DFT results

Compound; Space group; Functional; Cell volume per atom [Å^3/atom]
N₅Re₄V₃; P6̄m2, #187; DFT (r2SCAN); 10.0